Calculated properties

compound & space group & method & result \\
\hline
tetragonal Ca4AsS2Br & I4/mmm & r²SCAN+rVV10 & electron mass (in the ab plane) 0.32 m_e; electron mass (along c) 0.76 m_e \\
trigonal PbHoInBr6 & P-31c & r²SCAN+rVV10 & electron mass (in the ab plane) 1.1 m_e; electron mass (along c) 1.5 m_e \\
orthorhombic CsLiThSe3 & Cmcm & r²SCAN+rVV10 & electron mass (along a) 0.56 m_e; electron mass (along c) 1.0 m_e; electron mass (along b) 1.9 m_e \\
trigonal Ce2TeS2 & P-3m1 & r²SCAN+rVV10 & electron mass (in the ab plane) 4.8 m_e \\
trigonal TlCr(SO4)2 & P-3 & r²SCAN+U & electron mass (in the ab plane) 24 m_e; electron mass (along c) 40 m_e \\
C9H8N2S5 & P-1 & r²SCAN+rVV10 & electron mass (along a) 2.4 m_e \\
monoclinic K2GeTeS2 & C2/m & r²SCAN+rVV10 & electron mass (along b) 0.78 m_e; electron mass (at 16° from the normal to the ab plane) 0.79 m_e; electron mass (at 16° from a) 1.6 m_e \\
orthorhombic Ag5PSe4Cl2 & Amm2 & r2SCAN meta-GGA & electron mass (along b) 0.17 m_e; electron mass (along a) 0.25 m_e; electron mass (along c) 0.26 m_e \\
trigonal CdMnTeO6 & P-31c & r²SCAN+U & electron mass (in the ab plane) 2.3 m_e; electron mass (along c) 2.9 m_e \\
BaSrCdAsP & Cmc21 & r²SCAN+rVV10 & electron mass (along c) 0.22 m_e; electron mass (along a) 0.24 m_e; electron mass (along b) 0.27 m_e \\
C10H20MoN2O2 & P-1 & r²SCAN+rVV10 & electron mass (at 20° from a) 26 m_e \\
monoclinic Ag2SnF6 & P21/c & r2SCAN meta-GGA & electron mass (at 4° from the normal to the bc plane) 0.52 m_e; electron mass (along b) 0.56 m_e; electron mass (at 4° from c) 0.57 m_e \\